First-principles data

Q: What does optB88-vdW give for MnSiO3 in R-3 (remark: doubtful: it includes the strain energy of another functional's geometry)?
A: The formation enthalpy is -2.3 eV atom⁻¹.
When MnSiO3 (P-1) is measured, the formation enthalpy is -301.3 kcal/mol (298 K).

Task: estimate the MACE-MPA-0 (machine-learned potential) result for Al₂Ca₂Se₅ in Ima2, No. 46.
Answer: K0 49 GPa

Q: What does DFT (r2SCAN) give for ordered Mg₀.₇₅Zn₀.₂₅ZrBi in I4mm, No. 107 (remark: without LO-TO splitting)?
A: The ω_max(Γ) is 243 cm-1.

Q: What does DFT-LDA give for Al₂HfZn in P4/mmm, No. 123?
A: The mean atomic volume is 16 Å³ per atom.

Q: What does PBEsol+U+SOC give for Cu₂Mg₂O₅Zn in Imm2, No. 44?
A: The calculated energy gap is 0.0 eV.

Task: estimate the PET-OMat-S (machine-learned potential) result for AsBaGeRu₂ in I4mm, No. 107.
Answer: shear modulus (VRH average) 42.42 GPa, polycrystalline Young's modulus (Hill) 102.8 GPa, elastic constant C11 151.1 GPa, elastic constant C12 50.82 GPa, elastic constant C13 30.94 GPa and elastic constant C33 64.14 GPa

Task: estimate the DFT (PBEsol) result for ZnMoN2 in P63/mmc (+1% biaxial strain in the (0001) plane).
Answer: strain energy 3.358 meV per atom and mean in-plane stress (negative in compression) 6.324 GPa

Task: estimate the DFT (r2SCAN) result for ordered Hf₁.₅Ti₀.₅Pd in P4mm, No. 99 ((001) in-plane biaxial strain of -0.8%) (remark: without LO-TO splitting).
Answer: ω_max(Γ) 258 cm-1

Task: estimate the DD-RSH-CAM+SOC result for K2TlInO4 in P2/m.
Answer: calculated energy gap 3.7 eV

Task: estimate the DFT (PBEsol) result for Ca₄ClSbTe₂ in I4/mmm, No. 139.
Answer: mean atomic volume 30 Å³ per atom

Task: estimate the PET-OMat-S (machine-learned potential) result for BCa₂Co₂Si in C2/m, No. 12.
Answer: frequency of the highest optical mode at Γ in the computed cell 787.1 cm-1

Task: estimate the r2SCAN+rVV10 result for Ti5S2Se6Te2 in P3m1 (-1% biaxial strain in the (0001) plane).
Answer: frequency of the lowest Γ-point optical mode (negative values denote imaginary frequencies) 15.59 cm-1

Q: What does DFT (r2SCAN) give for CdZn2In2O6 in R3m?
A: The me* is 0.18 m₀.

Q: What does hybrid DFT (HSE06) give for Pt2NiSi6 in P-3m1?
A: The DOS within ~0.2 eV of EF is 0.241 states/eV per atom.

Q: What does AM05 give for F₆MoSr in P312, No. 149 ((112̄0) in-plane biaxial strain of +0.8%)?
A: The largest single-site spin moment (m_max) is 1.634 Bohr magnetons, the strain energy is 0.159 meV per atom and the mean in-plane stress (negative in compression) is 0.260 GPa.

Task: estimate the rSCAN result for Al₂NP in P3m1, No. 156 (remark: doubtful: the gap is so narrow that the bands may be inverted).
Answer: orientationally averaged effective hole mass (harmonic average) 0.422 m₀

Task: estimate the DFT (PBEsol) result for HgLiNaSe₄Si in I4̄, No. 82.
Answer: orientationally averaged effective hole mass (harmonic average) 1.163 m₀, shear modulus (VRH average) 7.90 GPa, polycrystalline Young's modulus (Hill) 22.02 GPa, frequency of the highest optical mode at Γ in the computed cell 427.7 cm-1, excess enthalpy over a mechanical mixture of I4̄2m Li₂HgSiSe₄ and I4̄2m Na₂HgSiSe₄ 11.34 meV per atom and Hill-averaged Poisson ratio 0.394

Task: estimate the SCAN result for PtS₂SnTe₂ in P3m1, No. 156 ((0001) in-plane biaxial strain of +1%).
Answer: DOS within ~0.2 eV of EF 0.277 states/eV per atom

Task: estimate the DFT (PBEsol) result for BaGaSiSrZn₂ in P3m1, No. 156 (remark: doubtful: the average over energy may be far from the value at the Fermi level itself, and can even change the other way).
Answer: DOS within ~0.2 eV of EF 0.600 states/eV per atom

Task: estimate the TM result for I₆In₂RbY in R3, No. 146 (remark: doubtful: it includes the strain energy of another functional's geometry).
Answer: formation enthalpy -1.2 eV atom⁻¹

Q: What does hybrid DFT (HSE06) give for CHf₂N₂Zr in Imm2, No. 44?
A: The calculated energy gap is 0.0 eV.

Q: What does SCAN give for D022 tantalum trialuminide in I4/mmm, No. 139 ((001) in-plane biaxial strain of -1%)?
A: The DOS within ~0.2 eV of EF is 0.152 states/eV per atom, the mean Fermi velocity ⟨vF⟩ is 3.507 10⁵ m/s, the strain energy is 3.341 meV per atom and the mean in-plane stress (negative in compression) is -3.570 GPa.

Task: estimate the DFT (PBEsol) result for As₃KMg₄ in P4/mmm, No. 123.
Answer: K0 28 GPa

Q: What does DFT (PBEsol) give for ordered Sc₀.₅Al₀.₅N in Pmm2, No. 25?
A: The theoretical density is 4.225 g cm⁻³, the mean distance to the closest neighbouring atom is 2.087 Å, the lattice parameter a is 3.006 Å, the length of lattice vector b is 4.350 Å, the c-axis lattice parameter is 9.010 Å and the mean distance d_avg of the 6 nearest atoms from the Al site is 2.107 Å.

Q: What does DFT (PBEsol) give for TiGeO4 in I-4m2 (+2% biaxial strain in the (001) plane)?
A: The frequency of the lowest Γ-point optical mode (negative values denote imaginary frequencies) is 172.1 cm-1.

Task: estimate the DFT (r2SCAN) result for ordered Sr₀.₅Ca₀.₅ZnSn in P3m1, No. 156 (remark: doubtful: it relaxed to a cell whose proportions differ from the given one's by over 8%; without LO-TO splitting).
Answer: ω_max(Γ) 199 cm-1

Task: estimate the MS2 result for In₅S₄Tl₃ in P3m1, No. 156 (remark: doubtful: it includes the strain energy of another functional's geometry).
Answer: excess enthalpy over a mechanical mixture of P3̄m1 In₂S and P3̄m1 Tl₂S -8.769 meV per atom

Q: What does DFT (PBEsol) give for C₂HfTa₂ in C2/m, No. 12?
A: The mean atomic volume is 13 Å³ per atom.

Task: estimate the hybrid DFT (HSE06) result for PbCd3S4 in Cm (+3% biaxial strain in the (100) plane, other dimensions held).
Answer: frequency of the lowest Γ-point optical mode (negative values denote imaginary frequencies) 32.67 cm-1

Q: What does hybrid DFT (HSE06) give for CsBiN in C2/m (remark: doubtful: it relaxed to a cell whose proportions differ from the given one's by over 8%)?
A: The DOS within ~0.2 eV of EF is 0.474 states/eV per atom.

Q: What does SevenNet-0 (machine-learned potential) give for SrLaPS in R3m (remark: without LO-TO splitting)?
A: The ω_max(Γ) is 245 cm-1.

Task: estimate the PET-MAD-S 1.6+D3(BJ) (machine-learned potential) result for I₅InK₄ in I4/m, No. 87.
Answer: mean atomic volume 42 Å³ per atom